Calculated properties

amorphous InGaZnO_x (In/Ga/Zn molar ratio 1/1/2), O atom (bonded to 2 In and 2 Zn at 1.94 to 2.13 Å), defect-free, quenched sample 6; LAK on r2SCAN geometries (remark: such values missed their lab check; a learned potential made the glass); NQCC C_Q for ¹⁷O: 1.98 MHz
amorphous InGaZnO₄ quenched at 270 K/ps, O atom (bonded to 2 Ga and 1 Zn; 3.11 Å from the defect) at an O vacancy (charge 0; the missing O was bonded to 2 In, 1 Ga and 1 Zn; nearest metals Ga at 1.5 Å, Zn at 2.2 Å, In at 2.3 Å, In at 2.8 Å and Ga at 3.3 Å); HSE06 on r2SCAN geometries (remark: such values missed their lab check; a learned potential made the glass); NQCC C_Q for ¹⁷O: 5.21 MHz
amorphous In-Ga oxide (In:Ga = 1:2), O atom (bonded to 3 Ga; 2.12 Å from the defect) at an O vacancy (charge +2; the missing O was bonded to 1 In and 2 Ga; nearest metals In at 1.9 Å, Ga at 2.0 Å, Ga at 2.1 Å, In at 3.3 Å and In at 3.4 Å); HSE06 on r2SCAN geometries (remark: such values missed their lab check; a learned potential made the glass; includes a lasting rearrangement of the glass; the sign means little, as η is near 1); NQCC C_Q for ¹⁷O: 4.29 MHz
a-InGaO (In:Ga = 1:5), O atom (bonded to 1 In and 2 Ga at 1.84 to 2.21 Å), defect-free, quenched sample 2; HSE06 on r2SCAN geometries (remark: such values missed their lab check; a learned potential made the glass); NQCC C_Q for ¹⁷O: 5.69 MHz
am-In₂O₃, O atom (bonded to 3 In; 3.96 Å from the defect) at an O vacancy holding two H (charge 0; as two H on metals; the missing O was bonded to 4 In; nearest metals In at 2.1 Å, In at 2.4 Å, In at 2.7 Å, In at 2.8 Å and In at 3.5 Å); HSE06 on r2SCAN geometries (remark: such values missed their lab check; a learned potential made the glass; includes a lasting rearrangement of the glass); NQCC C_Q for ¹⁷O: 5.11 MHz
amorphous InGaZnO_x (In/Ga/Zn molar ratio 1/2/1), O atom (bonded to 1 In, 2 Ga and 1 Zn; to 1 In and 2 Ga without the defect; 3.95 Å from the defect) at an O vacancy holding one H (charge +1; as H on metal; the missing O was bonded to 1 In, 1 Ga and 1 Zn; nearest metals Ga at 1.7 Å, Zn at 1.9 Å, In at 2.9 Å, Zn at 3.5 Å and Ga at 3.5 Å); LAK on r2SCAN geometries (remark: such values missed their lab check; a learned potential made the glass; includes a lasting rearrangement of the glass); NQCC C_Q for ¹⁷O: 3.87 MHz
amorphous InGaZnO_x (In/Ga/Zn molar ratio 2/2/1), O atom (bonded to 2 In and 1 Ga; 3.76 Å from the defect) at interstitial H (charge -1; as H on metal; nearest metals In at 1.7 Å, Ga at 2.5 Å, Ga at 2.6 Å, Ga at 3.3 Å and Ga at 3.3 Å); HSE06 on r2SCAN geometries (remark: such values missed their lab check; a learned potential made the glass; the structure isn't a minimum in HSE06; usually not the lowest form at this charge); NQCC C_Q for ¹⁷O: 4.86 MHz
a-InGaO (In:Ga = 3:1), O atom (bonded to 2 In and 1 Ga; to 3 In and 1 Ga without the defect; 2.78 Å from the defect) at interstitial H (charge -1; as H on metal; nearest metals In at 1.8 Å, In at 2.0 Å, Ga at 3.3 Å, Ga at 3.4 Å and Ga at 3.5 Å); LAK on r2SCAN geometries (remark: such values missed their lab check; a learned potential made the glass; usually not the lowest form at this charge; includes a lasting rearrangement of the glass); NQCC C_Q for ¹⁷O: -3.83 MHz